Simulation summary

When an O atom (bonded to 2 In, 1 Ga and 1 Zn; 3.41 Å from the defect) at an O vacancy holding one H (charge -1; as H on metal; the missing O was bonded to 1 Ga and 3 Zn; nearest metals Zn at 2.0 Å, Ga at 2.0 Å, In at 2.1 Å, Zn at 2.8 Å and Ga at 2.9 Å) in melt-quenched amorphous InGaZnO4 (quench rate 3 K/ps) is calculated with LAK on r²SCAN geometries (remark: such values missed their lab check; a learned potential made the glass; metals trap two of the electrons, and in HSE06 such forms are almost never as stable as charge +1), the ¹⁷O NMR quadrupolar coupling parameter C_Q is 1.99 MHz. When an O atom (bonded to 1 In, 1 Ga and 1 Zn at 1.83 to 2.12 Å) in In-Ga-Zn oxide (amorphous, 1:1:2 metal atomic ratio) (pristine structure from quench run 3) is calculated with LAK on r²SCAN geometries (remark: such values missed their lab check; a learned potential made the glass), the ¹⁷O NMR quadrupolar coupling parameter C_Q is 5.30 MHz.